Computed values

Compound; Space group; System; Method; Remark; Result
gallium phosphide; -; C in an interstitial position, charge state +1, 1 unpaired electron, free-carrier scattering neglected; HSE06 (partly with r2SCAN force constants) + T-matrix and Boltzmann transport; "the same calculation in r2SCAN missed its lab check on dopants that give free carriers; the defect's scattering is probably a little low; leaves out scattering by the defect's spin or reorientation; from a small supercell, whose images affect the defect strongly"; "n_defect for a 10% reduction in κL at 300 K 1.7e+18 cm⁻³; n_defect for a 50% reduction in κL at 300 K 3.1e+19 cm⁻³"
rutile germanium dioxide; -; Rh at the Ge position, minimum-energy configuration at every charge state; DD-r2SCAN; "the supercell may bias an open shell's anisotropy; not checked against measurements"; "strain derivative of the formation energy in charge state 0 under tensile biaxial strain in the (001) plane -24 meV/%; dE_f/dε (uniaxial stress ∥ [100], tensile ε > 0, q = 0) -6 meV/%"
HfSiO4; I41/amd; Si on Hf's site next to a vacancy of O, charge +1, spin 1/2, about Cs symmetry, nucleus: O with 1 Si at 1.63 Å and 2 Hf at 2.09 to 2.31 Å, 3.27 Å from the atom with the most spin, mean of 2 alike; PBEsol on HSE06 geometries; "this charge is never the stable one; the sign means little, as η is near 1"; electric quadrupole interaction constant eQV_zz/h of O-17 -2.64 MHz
IGZO; No. 10; W–Hf complex (W_In–Hf_In), ordered cation arrangement, In site with 6 O at 2.19 Å average plus In site with 6 O at 2.19 Å average, magnetization 1 μB in charge state +3, 2 μB in charge state +2, metastable geometry in charge state +2; DD-r2SCAN; the pair isn't bound at some charges; "transition level ε(2+/3+) measured from the VBM 2.96 eV; transition level ε(2+/3+) measured down from the CBM 1.12 eV"